DFT results

At the transition-state theory on r²SCAN+rVV10 level, the etch step (*Si)SiF3 + HF(g) + HF(g) → *SiH + HF(g) + SiF4(g) (HF breaking the last Si-Si back bond, with a second HF as the proton's relay; once the site has reacted with 2 HF) on Si(111), with one H on each top Si atom (1.15 nm² cell) (remark: this method missed its lab check on barriers) shows a log10 of the unimolecular rate constant in s⁻¹ at 25 °C, adsorbed state to transition state of -13.7, a log10 of the unimolecular rate constant in s⁻¹ at 250 °C, adsorbed state to transition state of -2.7 and a log10 of the unimolecular rate constant in s⁻¹ at 600 °C, adsorbed state to transition state of 3.2.